Computed values

formula & symmetry & case & theory & remark & result \\
\hline
Ag$_{2}$AuCoIn$_{2}$ & P$\bar{4}$m2 & cell parameters taken from CoPd$_{2}$AuIn$_{2}$ & DFT (LDA) & - & density of states within about 0.2 eV of the Fermi energy 0.437 states/eV per atom \\
Al$_{6}$Cu$_{3}$Rh & P3m1 & - & LAK & doubtful: the cell isn't fully relaxed & density of states within about 0.2 eV of the Fermi energy 0.162 states/eV per atom \\
CoNb$_{5}$W$_{4}$ & P4/mmm & - & DFT (LDA) & - & density of states within about 0.2 eV of the Fermi energy 0.762 states/eV per atom \\
CuRuSr$_{2}$Zn$_{6}$ & C2/m & (001) plane strained biaxially by +1% & BEEF-vdW & - & density of states within about 0.2 eV of the Fermi energy 0.443 states/eV per atom; strain energy E$_{s}$ 0.711 meV per atom; mean in-plane normal stress in the tension-positive convention 0.475 GPa \\
CN$_{2}$Ti$_{3}$W & Imm2 & - & DFT (r2SCAN) & - & density of states within about 0.2 eV of the Fermi energy 0.405 states/eV per atom \\
Mg3Y4Ag & P4/mmm & - & MS-B86bl & - & density of states within about 0.2 eV of the Fermi energy 1.006 states/eV per atom \\
Co5Pd4Ni & P3m1 & - & MS-B86bl & - & density of states within about 0.2 eV of the Fermi energy 0.838 states/eV per atom; spin polarisation of the electronic states near the Fermi level -63.06 %; highest spin moment of any atom 2.071 μ_B \\
B$_{2}$C$_{2}$Lu & P4/mbm & cell parameters taken from YB$_{2}$C$_{2}$ & optB88-vdW & - & density of states within about 0.2 eV of the Fermi energy 0.179 states/eV per atom \\
ordered Mg$_{3}$In$_{0.5}$Al$_{0.5}$ & P4/mmm & - & mBEEF & - & density of states within about 0.2 eV of the Fermi energy 0.374 states/eV per atom \\
Au$_{2}$MnPd$_{6}$ & C2/m & - & DFT (PBEsol) & - & density of states within about 0.2 eV of the Fermi energy 0.891 states/eV per atom; spin polarisation of the electronic states near the Fermi level 1.20 %; highest spin moment of any atom 3.885 μ_B \\
Fe$_{5}$NiPt$_{4}$ & Pmmm & (001) plane strained biaxially by +3.6% & DFT (PBEsol) & - & density of states within about 0.2 eV of the Fermi energy 0.705 states/eV per atom; spin polarisation of the electronic states near the Fermi level -41.08 %; highest spin moment of any atom 2.964 μ_B; strain energy E$_{s}$ 45.22 meV per atom; mean in-plane normal stress in the tension-positive convention 14.51 GPa \\
Cr$_{5}$Ta$_{3}$ & P4/mmm & - & DFT (r2SCAN) & - & density of states within about 0.2 eV of the Fermi energy 0.596 states/eV per atom \\
Al$_{4}$Co$_{2}$Cu & C2/m & - & MS-B86bl & - & density of states within about 0.2 eV of the Fermi energy 0.547 states/eV per atom; spin polarisation of the electronic states near the Fermi level -40.58 %; highest spin moment of any atom 1.042 μ_B \\
Fe$_{5}$Ni$_{2}$ & C2/m & - & PBEsol+SOC & - & density of states within about 0.2 eV of the Fermi energy 1.028 states/eV per atom; highest spin moment of any atom 2.556 μ_B; highest atom-resolved orbital moment m$_{L}$ in absolute value 0.049 μ_B \\
La2RhIn4Si2 & I4/mmm & - & hybrid DFT (HSE06) & - & density of states within about 0.2 eV of the Fermi energy 0.323 states/eV per atom \\
CoFeMn$_{2}$Ni$_{2}$ & P3m1 & cell parameters taken from Mn$_{2}$FePtNi$_{2}$ & SOGGA & - & density of states within about 0.2 eV of the Fermi energy 1.179 states/eV per atom; spin polarisation of the electronic states near the Fermi level -56.25 %; highest spin moment of any atom 3.291 μ_B \\
Al$_{3}$CoY$_{3}$Zn$_{2}$ & P$\bar{6}$2m & - & MS-B86bl & - & density of states within about 0.2 eV of the Fermi energy 0.922 states/eV per atom \\
H$_{6}$MgV & R$\bar{3}$m & - & DFT (r2SCAN) & - & density of states within about 0.2 eV of the Fermi energy 0.316 states/eV per atom; spin polarisation of the electronic states near the Fermi level 70.80 %; highest spin moment of any atom 1.335 μ_B \\
PdTiZn$_{6}$ & C2/m & - & DFT (PBEsol) & - & density of states within about 0.2 eV of the Fermi energy 0.576 states/eV per atom \\
ScIrCoGe & F-43m & at 10 GPa & DFT (PBEsol) & - & density of states within about 0.2 eV of the Fermi energy 0.348 states/eV per atom; average Fermi velocity 4.078 10⁵ m/s; spin polarisation of the electronic states near the Fermi level 74.01 %; highest spin moment of any atom 0.920 μ_B \\
CNb$_{2}$ & P$\bar{3}$m1 & - & r2SCAN+D3(BJ)-ATM & - & density of states within about 0.2 eV of the Fermi energy 0.337 states/eV per atom \\
ScNiAl2 & Cmcm & +3.6% uniaxial strain along [100] & DFT (PBEsol) & - & density of states within about 0.2 eV of the Fermi energy 0.480 states/eV per atom; strain energy E$_{s}$ 8.530 meV per atom; σ (uniaxial, tension positive) 4.924 GPa \\
Al$_{5}$TaTi$_{4}$ & P4/mmm & (001) plane strained biaxially by -0.8% & DFT (PBEsol) & - & density of states within about 0.2 eV of the Fermi energy 0.792 states/eV per atom; strain energy E$_{s}$ 1.319 meV per atom; mean in-plane normal stress in the tension-positive convention -1.601 GPa \\
MgAuAs & P63/mmc & on the lattice of MgAuP & v2-sregTM & - & density of states within about 0.2 eV of the Fermi energy 0.199 states/eV per atom \\
AgMg$_{4}$Pd$_{2}$Rh & R$\bar{3}$m & cell parameters taken from Mg$_{4}$RhNi$_{2}$Ag & DFT (PBEsol) & - & density of states within about 0.2 eV of the Fermi energy 0.421 states/eV per atom \\
Cd$_{2}$SSnTe$_{2}$ & Imm2 & - & vdW-DF2 & - & density of states within about 0.2 eV of the Fermi energy 0.210 states/eV per atom \\
Ge$_{2}$Te & Cmcm & cell parameters taken from Si$_{2}$Te & DFT (LDA) & - & density of states within about 0.2 eV of the Fermi energy 0.251 states/eV per atom \\
MoRu$_{6}$ & C2/m & - & optB86b-vdW & - & density of states within about 0.2 eV of the Fermi energy 1.094 states/eV per atom \\
AlCV$_{2}$ & R3m & - & EV93 & - & density of states within about 0.2 eV of the Fermi energy 0.542 states/eV per atom; average Fermi velocity 3.199 10⁵ m/s \\
Au$_{6}$BiPb & Pmm2 & cell parameters taken from Au$_{6}$GaBi & AM05 & - & density of states within about 0.2 eV of the Fermi energy 0.294 states/eV per atom \\
Ag$_{2}$Au$_{7}$ & P$\bar{3}$1m & - & hybrid DFT (HSE06) & - & density of states within about 0.2 eV of the Fermi energy 0.212 states/eV per atom \\
ordered Sr$_{0.5}$Ca$_{0.5}$P$_{2}$ & C2 & at p = 2 GPa & vdW-DF3-opt1 & doubtful: the k-mesh, or the interpolation on it, may be too coarse & density of states within about 0.2 eV of the Fermi energy 0.273 states/eV per atom \\